Computed values

- SnGe<sub>2</sub>SeTe<sub>2</sub> (space group No. 8), uniaxial strain ∥ [010]: +0.75%: DFT (r2SCAN) (remark: doubtful) distance from Ge to its farthest first-shell neighbor 3.559 Å
- ordered GaTe<sub>0.25</sub>S<sub>0.75</sub> (space group No. 6): HSE06+D3 electron effective mass 0.24 m_0
- NiTaF<sub>6</sub> (space group No. 123), ordered P4/mmm structure with 33% unlike-atom pairs: DFT-PBEsol magnetic moment per atom 0.24 μB/atom
- ordered Ga<sub>0.25</sub>Sc<sub>0.25</sub>Al<sub>0.5</sub>N (space group No. 119): DFT-PBEsol average volume per atom 9.4 Å3/atom